Calculated properties

Within transition-state theory on HSE06-D3(BJ)//r2SCAN+rVV10, the reaction C4H12NOSi* + H2 → C4H13NOSi + H* at a full inhibitor layer of bis(dimethylamino)dimethylsilane (bound by SiMe2(NMe2)2 + H* → SiC4H12N* + C2H7N; 2.3 per nm²) on hydroxylated monoclinic ZrO2(-111), with 4.5 bridging OH per nm² (1.33 nm² cell, gas at 10 Pa) (remark: r2SCAN+rVV10 missed its lab check on layers' densities and losses; a higher saddle may lie on the way; other bonds change too; with estimated vibrations) is found to have a log10 of the site-normalised net rate (s⁻¹) at 150 °C, parallel reactions not considered of -24.2, a log10 of the site-normalised net rate (s⁻¹) at 250 °C, parallel reactions not considered of -17.8, a log10 of the site-normalised net rate (s⁻¹) at 350 °C, parallel reactions not considered of -13.5 and a log10 of the site-normalised net rate (s⁻¹) at 450 °C, parallel reactions not considered of -10.4.
Within r²SCAN, an O atom (bonded to 1 In and 3 Zn; 3.35 Å from the defect) at an O vacancy (charge 0; the missing O was bonded to 3 In; nearest metals In at 1.7 Å, In at 1.9 Å, In at 2.0 Å, Zn at 3.1 Å and Zn at 3.4 Å) in amorphous InGaZnO4 of low density (4.75 g/cm³) (remark: not checked against measurements; a learned potential made the glass; with the core hole its sign may differ) is found to have an initial-state ΔBE(O 1s) vs. the O mean in the defect-free film of 0.44 eV and a change in the atom's initial-state O 1s binding energy on introducing the defect of 0.23 eV.
Within RPBE on r2SCAN+rVV10 geometries, a shorted capacitor of polar (Pca21) Hf0.5Zr0.5O2 (001) between Ir(110) electrodes (8 cation planes thick, ordered alloy, fcc Ir strained to fit the film, abrupt single-domain model, polarization counted from cubic fluorite, polarized from bottom to top, with one O vacancy in the outermost layer at the top interface, one per 79 Å², neutral cell) (remark: not checked against measurements; includes a change in the film far from the defect) is found to have a VFE (uncorrected, relative to O₂ at 0 K) of 2.91 eV.
The reaction N-H* + HfCp(NMe2)3 → N-Hf(C5H5)(NMe2)2* + HNMe2 (HfCp(NMe2)3 = (cyclopentadienyl)tris(dimethylamido)hafnium) at a full inhibitor layer of methanesulfonic acid (bound by MeSO3H + NH2* → CH3SO3* + NH3; 3.4 per nm²), less one molecule per cell, on a-Si₃N₄ with 4.3 NH₂/nm² and 4.3 NH/nm² (cell footprint 1.16 nm²) was studied in HSE06-D3(BJ)//r2SCAN+rVV10 (remark: not checked against measurements; its edge-sharing tetrahedra may be unusually reactive; one patch of a glass that a learned potential made; the slab has a lower form), where its ΔE_rxn (separated reactants → separated products) equals 0.08 eV.